{"compound": "CdTe", "space_group": "Pbca", "system": "(010) surface, 13.8 Å film", "method": "HLE17", "ionisation energy [eV]": 6.7, "expt.": "CdTe (F-43m): ionisation energy = 5.9 eV (photoemission threshold)"}
{"compound": "monoclinic ordered Ga0.625Al0.375As0.75Sb0.25", "space_group": "Pm", "system": "neutral V(Ga) (site 2 of 5), supercell of 32 atoms", "method": "HSE06", "theoretical largest E_g near the Fermi energy [eV]": 0.940, "theoretical HOMO-LUMO gap [eV]": 0.000}
{"compound": "orthorhombic PbInClI2", "space_group": "Cmcm", "system": "atomically thin sheet, 3 layers thick", "method": "SOGGA", "electron band mass [mₑ]": 0.44}
{"compound": "tetragonal AlSc2YC", "space_group": "P4/mmm", "system": "neutral Al(i), supercell of 30 atoms", "method": "r²SCAN", "density of states within about 0.4 eV of the Fermi energy [states/eV per atom]": 0.342}